First-principles data

Cs2AgMgF6 [P4/mmm] | r2SCAN | shortest Mg–F bond length: 1.99 Å | shortest Ag–F bond length: 2.11 Å | shortest Cs–F bond length: 2.99 Å
Y2Zr5Ir3 [Cmc21] | r2SCAN | shortest Zr–Ir bond length: 2.65 Å | shortest Y–Ir bond length: 2.82 Å | shortest Y–Zr bond length: 3.15 Å
Mg8CoSn2 [C2/m] | r2SCAN | shortest Mg–Co bond length: 2.57 Å | shortest Mg–Sn bond length: 2.99 Å | shortest Mg–Mg distance: 3.01 Å
La2HfIr4Ge3 [P-4m2] | r2SCAN | shortest Ir–Ge bond length: 2.50 Å | shortest Hf–Ir bond length: 2.64 Å | shortest La–Ge bond length: 3.23 Å
Mg2Pd9Te [P4/mmm] | r2SCAN | shortest Mg–Pd bond length: 2.76 Å | shortest Pd–Pd distance: 2.78 Å | shortest Pd–Te bond length: 2.81 Å
Ni3RhSe8 [P-3m1] | r2SCAN+rVV10 | shortest Ni–Se bond length: 2.37 Å | shortest Rh–Se bond length: 2.46 Å
cadmium pyroniobate (Cd2Nb2O7) [Ima2] | r2SCAN | shortest Nb–O bond length: 1.89 Å | shortest Cd–O bond length: 2.25 Å
Sr4NiAu [C2/c] | r2SCAN | shortest Sr–Ni bond length: 3.01 Å | shortest Sr–Au bond length: 3.17 Å
C15H14BrN3O2S [P-1] | r2SCAN+rVV10 | shortest H–O bond length: 0.99 Å | shortest H–N bond length: 1.02 Å | shortest C–H bond length: 1.08 Å | shortest C–N bond length: 1.29 Å | shortest C–O bond length: 1.35 Å | shortest C–C distance: 1.37 Å
Mg2ZrCu9 [R-3m] | r2SCAN | shortest Cu–Cu distance: 2.43 Å | shortest Mg–Cu bond length: 2.82 Å | shortest Zr–Cu bond length: 2.82 Å
Pa3Ni4Si4 [Immm] | r2SCAN | shortest Ni–Si bond length: 2.25 Å | shortest Pa–Ni bond length: 2.99 Å | shortest Pa–Si bond length: 2.99 Å
YFeB2 [Pnma] | r2SCAN | shortest B–B distance: 1.74 Å | shortest Fe–B bond length: 2.16 Å | shortest Y–B bond length: 2.63 Å
CaRh3Si2 [Imma] | r2SCAN | shortest Rh–Si bond length: 2.39 Å | shortest Ca–Rh bond length: 3.11 Å
ScCr6P4 [P-6m2] | r2SCAN | shortest Cr–P bond length: 2.35 Å | shortest Sc–P bond length: 2.77 Å
Ca2IrAg [P4/mmm] | r2SCAN | shortest Ca–Ir bond length: 2.94 Å | shortest Ca–Ag bond length: 3.21 Å
Mg4Cu2In3 [C2/m] | r2SCAN | shortest Cu–In bond length: 2.70 Å | shortest Mg–Cu bond length: 2.72 Å